According to r2SCAN, C diffusion along the coincidence-site-lattice interface between Rh(111) and N-terminated WC-structured TaN(0001) (16:13 coincidence cell, rotation angle 13.9°, TaN strained by 1.5% and 1.5%) (remark: this method missed its lab check; an idealized interface) has a substitutional C energy relative to the most stable C site there of 0.00 eV and an energy of the C interstitial relative to the lowest-energy C configuration there of 0.12 eV.
At the r²SCAN+rVV10 level, C diffusion along the coincidence interface of Rh(111) with two sheets of graphene (supercell with 13:16 surface unit cells, rotation angle 13.9°, in-plane strains in graphene of -1.6% and -1.6%) (remark: the same calculation in r2SCAN missed its lab check; an idealized interface) shows a substitutional C energy relative to the most stable C site there of 1.00 eV and an energy of the C interstitial relative to the lowest-energy C configuration there of 0.00 eV.